Calculated properties

According to HSE06@PBE, hexagonal Ge₃Si₃N₈ [No. 174] ((0001) in-plane biaxial strain of -1.5%) has a calculated band gap of 4.91 eV.

According to GGA-PBE, TaNbV2O10 [Pm] (+2% uniaxial strain along [010], other dimensions held) has a mean distance to the nearest neighbour of 1.798 Å, a shortest distance from Ta to its first shell of neighbours of 1.838 Å and a longest distance from Ta to its first shell of neighbours of 2.234 Å.